Simulation summary

compound & symmetry & case & theory & remark & result \\
\hline
gamma-Li$_{3}$AsO$_{4}$ & - & +1.5% biaxial strain in the (001) plane & mBJ & - & calculated smallest valence-to-conduction band gap at the same k-point 6.490 eV \\
Ti$_{2}$Ta$_{3}$NbN$_{6}$ & P$\bar{6}$m2 & - & DFT (r2SCAN) & - & heat of formation -1.5 eV per atom \\
LaLuO$_{3}$ & P3m1 & +2.4% biaxial strain in the (0001) plane & MACE-MPA-0 (machine-learned potential) & - & minimum optical phonon frequency ω$_{min}$ at the Γ point (imaginary modes negative) 78.37 cm-1 \\
La$_{2}$FeScO$_{6}$ & P4/mmm & - & AM05 & - & net magnetization 0.2 Bohr magnetons per atom \\
Sn5O6 & P21/c & - & PBE+D3(BJ) & - & calculated smallest valence-to-conduction band gap at the same k-point 1.681 eV \\
Cs$_{2}$Au$_{2}$Br$_{3}$Cl$_{3}$ & Fmm2 & - & PET-OMAD-S (machine-learned potential) & - & mean atomic volume 31 Å3/atom \\
Rb2Co6O7 & Pnnm & - & DFT (r2SCAN) & - & max. atomic spin moment m$_{s}$ 2.560 μ_B \\
LaYNb$_{2}$O$_{8}$ & C2 & - & HSE06@PBE & - & calculated energy band gap 5.5 eV \\
Pb2CO3Br2 & P4/mbm & - & DFT (r2SCAN) & - & electron effective mass 0.53 m_0 \\
InGa$_{5}$N$_{6}$ & Cm & -1% biaxial strain in the (001) plane & HSE06@PBE & - & calculated energy band gap 2.3 eV \\
BaSi2 & P4132 & on the lattice of SrSi2 & PET-OMat-S (machine-learned potential) & - & minimum optical phonon frequency ω$_{min}$ at the Γ point (imaginary modes negative) 62.36 cm-1 \\
Zr$_{2}$GeSiO$_{8}$ & R3m & at 6 GPa & DFT (PBE) & - & mean atomic volume 24 Å3/atom \\
Fe$_{3}$Co$_{5}$ & Pmm2 & - & DFT (r2SCAN) & doubtful: it includes the strain energy of another functional's geometry & heat of formation 0.2 eV per atom \\
Ca$_{2}$TiPbO$_{6}$ & Fm$\bar{3}$m & - & DFT (LDA) & - & hole conductivity effective mass (directional harmonic mean) 1.158 m_0 \\
ScNbO$_{4}$ & P$\bar{4}$m2 & at 3 GPa & PET-OMat-S (machine-learned potential) & without LO-TO splitting & maximum zone-center phonon frequency (no LO-TO splitting) 643 cm-1 \\
CdZnGeO$_{4}$ & Pmc2$_{1}$ & at 4 GPa & DFT (PBE) & - & unit-cell edge length a 2.984 angstrom; b-axis lattice constant 5.299 angstrom; lattice parameter c 9.602 angstrom; density 6.878 g/cm^3; mean nearest-neighbour distance 1.992 angstrom; average of the 6 shortest interatomic distances from the Ge site 1.946 angstrom \\